When Co5FeN2V2 in Fmmm is calculated with DFT (PBEsol), the mean distance from Co to its 2 nearest neighbours is 2.123 Å.